At the DFT-HSE06 level, a vacancy–hydrogen defect pair (Va_Al–H_i) in zinc blende AlAs (space group F-43m) (most stable geometry for each charge state) (remark: it may have changed its form; not checked against measurements) shows a formation energy shift for q = -1 at EF = EV under -2% in-plane biaxial strain on (001), energetically preferred orientation of -209 meV.